- SiMe3(OEt) adsorbed on amorphous Si2N2O with 1.7 NH2, 3.4 OH and 3.4 NH per nm², coverage 0.85 per nm², intact: ωB97M-V//r2SCAN+rVV10 (remark: not checked against measurements; one small patch, and a learned potential made the glass; the surface is metastable, as it has a lower form) E_slab+ads − E_slab − E_ads,free -0.86 eV
- AlMe2(OiPr) adsorbed on amorphous SiO2 with 4.1 Si-CH3 per nm², coverage 0.69 per nm², intact: RPBE-D3//r2SCAN+rVV10 (remark: not checked against measurements; one small patch, and a learned potential made the glass; counts from the monomer, though the vapour can be largely dimers) E_slab+ads − E_slab − E_ads,free -0.72 eV
- O2 adsorbed on amorphous Al2O3 with 7.2 F per nm², coverage 0.90 per nm², intact: ωB97M-V//r2SCAN+rVV10 (remark: not checked against measurements; one small patch, and a learned potential made the glass; the surface is metastable, as it has a lower form) E_slab+ads − E_slab − E_ads,free -0.25 eV
- H2 adsorption complex on clean Pt(111), coverage 0.94 per nm², intact: r2SCAN+rVV10 (remark: this method missed its lab check; at best metastable, as a reacted form is lower in r2SCAN+rVV10) E_slab+ads − E_slab − E_ads,free -0.08 eV
- adsorbed GeCl4 on unpassivated Si(100) with a p(2×2) buckled-dimer reconstruction, coverage 0.85 per nm², intact: HSE06-D3//r2SCAN+rVV10 (remark: the same calculation in r2SCAN+rVV10 missed its lab check; at best metastable, as a reacted form is lower in r2SCAN+rVV10) E_slab+ads − E_slab − E_ads,free -0.65 eV
- Hf(NEtMe)4 adsorbed on fluorinated monoclinic HfO2(-111), with 18.3 F per nm², coverage 0.76 per nm², intact: rev-vdW-DF2//r2SCAN+rVV10 (remark: not checked against measurements; the surface is metastable, as it has a lower form; a bond of the surface opens) E_slab+ads − E_slab − E_ads,free -1.66 eV
- iPrOH adsorbed on bare Ta(110), coverage 0.81 per nm², intact: rev-vdW-DF2 (remark: the same calculation in r2SCAN+rVV10 missed its lab check; at best metastable, as a reacted form is lower in r2SCAN+rVV10) E_slab+ads − E_slab − E_ads,free -1.11 eV
- HCl adsorbed on Co/Si-terminated CoSi(100) precovered with 16.2 Si per nm², 1.17 nm² cell: rev-vdW-DF2 (remark: this method missed its lab check on clean surfaces; the surface itself rearranges; the layer rearranges into a lower form than its reference; the layer is metastable) chemisorption or physisorption energy (negative if bound) -0.69 eV
- Ir(MeCp)(chd) adsorbed on Ir(111), chd: 1,3-cyclohexadiene: r2SCAN+rVV10//rev-vdW-DF2 (remark: the same calculation in rev-vdW-DF2 missed its lab check) chemisorption or physisorption energy (negative if bound) -1.57 eV, formation energy w.r.t. Ir(s) + CH4(g) + H2(g) 13.63 eV
- NF3 on suspended monolayer hexagonal BN, coverage 0.74 per nm², intact: RPBE-D3//r2SCAN+rVV10 (remark: not checked against measurements) E_slab+ads − E_slab − E_ads,free -0.09 eV
- CF2O adsorbate on Ru(0001): optB88-vdW//rev-vdW-DF2 (remark: the same calculation in rev-vdW-DF2 missed its lab check; some starts fell apart, so it may be short-lived) chemisorption or physisorption energy (negative if bound) -0.91 eV, formation energy with H2O(g), CH4(g), HF(g) and H2(g) as reference species 1.77 eV
- atomic H adsorbed on 4H-SiC(000-1), with one H on each top C atom, coverage 1.02 per nm²: RPBE-D3//r2SCAN+rVV10 (remark: not checked against measurements) E_slab+ads − E_slab − E_ads,free -0.06 eV, adsorption energy per half H2 molecule consumed, free H2 as reference 2.23 eV
- imidazole adsorbed on β-Si3N4(0001) with 6.0 F and 6.0 NH per nm², coverage 0.67 per nm², intact: rev-vdW-DF2//r2SCAN+rVV10 (remark: not checked against measurements) E_slab+ads − E_slab − E_ads,free -0.51 eV
- HCN adsorbed on Cu(111): rev-vdW-DF2 (remark: this method missed its lab check) chemisorption or physisorption energy (negative if bound) -0.36 eV, formation energy E_f with respect to gaseous CH4, NH3 and H2 2.85 eV
- adsorbed MoO2Cl2 on the hydroxylated (-111) surface of monoclinic ZrO2, with 4.5 bridging OH groups per nm², coverage 0.75 per nm², intact: RPA+rSE@PBEsol//r2SCAN+rVV10 (remark: not checked against measurements; a bond of the surface opens) E_slab+ads − E_slab − E_ads,free -2.70 eV
- SiH3CH3 adsorbed on Sc/Si-terminated ScSi(010) (axes c < a < b): RPBE//rev-vdW-DF2 (remark: the same calculation in rev-vdW-DF2 missed its lab check) chemisorption or physisorption energy (negative if bound) -0.48 eV, formation energy E_f with respect to gaseous CH4, SiH4 and H2 -0.15 eV
- SiMe3(OEt) adsorbed on bare Cu2O(111), coverage 0.81 per nm², intact: HSE06-D3//r2SCAN+rVV10 (remark: not checked against measurements) E_slab+ads − E_slab − E_ads,free -1.43 eV
- SiCl4 adsorbed on GaN(0001), with OH on three in four of the top Ga atoms and H2O on the rest, coverage 0.95 per nm², intact: rev-vdW-DF2//r2SCAN+rVV10 (remark: not checked against measurements; partly dissociated, with a bond stretched by over 18%; the slab has an unscreened polarization field; the surface is metastable, as it has a lower form; at best metastable, as a reacted form is lower in r2SCAN+rVV10; a bond of the surface opens) E_slab+ads − E_slab − E_ads,free -0.61 eV
- NEt3 adsorbed on Mo(110), with half a layer of O in threefold hollows (2×1), coverage 0.89 per nm², intact: rev-vdW-DF2 (remark: not checked against measurements) E_slab+ads − E_slab − E_ads,free -0.79 eV
- CH3C(CH2)OH adsorbate on Rh(211): RPBE//rev-vdW-DF2 (remark: the same calculation in rev-vdW-DF2 missed its lab check) chemisorption or physisorption energy (negative if bound) -0.70 eV, formation energy E_f with respect to gaseous CH4, H2O and H2 3.02 eV
- SiI2 adsorbed on silicon-terminated C54-TiSi2(111) after deposition of 17.6 at./nm² of silicon, 1.36 nm² cell: rev-vdW-DF2 (remark: this method missed its lab check on clean surfaces; the surface itself rearranges; the layer rearranges into a lower form than its reference; the layer has a lower arrangement that the search missed; the search may have missed a lower arrangement of the layer) chemisorption or physisorption energy (negative if bound) -3.13 eV
- CH3F adsorbed on an aluminum-terminated γ-TiAl(110) slab: rev-vdW-DF2 (remark: this method missed its lab check) chemisorption or physisorption energy (negative if bound) -0.27 eV, formation energy E_f with respect to gaseous CH4, HF and H2 0.84 eV
- HCOOH on hydroxylated bixbyite Y2O3(111) with 3.1 bridging OH per nm², coverage 0.52 per nm², intact: RPBE-D3//r2SCAN+rVV10 (remark: not checked against measurements; at best metastable, as a reacted form is lower in r2SCAN+rVV10) E_slab+ads − E_slab − E_ads,free -0.91 eV
- acetylacetone (enol) adsorbed on θ-TaN(0001), with a full layer of NH in the places of the next N, coverage 1.12 per nm², intact: vdW-DF2 (remark: not checked against measurements; an idealized termination) E_slab+ads − E_slab − E_ads,free -0.55 eV